crystal; space group; system; method; remark; net magnetization [μB per atom]
Au5 Mo1; P-62m; -; r2SCAN meta-GGA; -; 0.18
MnCuSi; Cm; -; HSE06 hybrid DFT; -; 0.53
Ti2FePd9; P4/mmm; -; r2SCAN meta-GGA; -; 0.38
PdRuF6; R-3; -; optPBE-vdW; doubtful: a missing or small moment may come from starting with too little spin, or none; 0.17
Ca2NiN2; I4/mmm; -; r2SCAN meta-GGA; -; 0.00
Sc3CoIn2; P4/mmm; at 10 GPa; WC; -; 0.00
Ge4 Mn1 Ni1; P4/mmm; -; DFT-LDA; -; 0.44
B1 Fe3; I-42m; -; DFT-LDA; -; 1.15
Ni1 Rh5; Cmmm; on the lattice of Rh5Pt; r2SCAN meta-GGA; -; 0.57
Ba2 Co1 Se6 Sr1; Fm-3m; -; TM; -; 0.07
Cl1 H1 Ni1 O1; Cm; spins up-up-down; BLYP; -; 0.17
Cu4 Fe1 S7 Si2; C2; -; WC; not the ground state; 0.29
Mn7 Ni3; C2/m; -; HSE06 hybrid DFT; not the ground state; 2.12
Ag2TlFeS4; I-4; -; DFT (PBEsol); -; 0.47
Mn2AlB2 MAB phase; Cmmm; +2.4% biaxial strain in the (100) plane, other dimensions held; HISS; doubtful: the cells may be in different spin or electronic states, so their differences needn't come from the stated change; 1.15
B2 Fe1; P6/mmm; -; LDA+SOC; -; 0.18
V3Se4; P-1; +2.25% uniaxial strain along [100]; HSE06 hybrid DFT; doubtful; 0.00
Co1 Ga2 Mg1 Rh4; P4/mmm; +2.4% shear strain between [001] and [110]; r2SCAN meta-GGA; -; 0.42
Fe1 Ni4 Pt1; C2/m; +5.4% shear strain between [001] and [010]; r2SCAN meta-GGA; -; 1.04
Eu1 I3 O9; P21/c; -; TASK; -; 0.46
Am; I4/mmm; -; WC; -; 0.00
Na3Ag3Zn2NiO6; P31m; -; revTPSS; -; 0.19
Ba2 Cu1 O6 W1; I4/mmm; -1% biaxial strain in the (001) plane; DFT (PBEsol); -; 0.08
FeAl; Pnma; -; PBEsol+SOC; -; 0.90